Simulation summary

W2CrMoO12 (Cm), two-dimensional structure, 2L by r2SCAN+rVV10 (remark: doubtful) → conduction band minimum below the vacuum level 6.9 eV
SnSSe (P3m1), sheet, 2 layers by rev-vdW-DF2 → conduction band minimum below the vacuum level 5.4 eV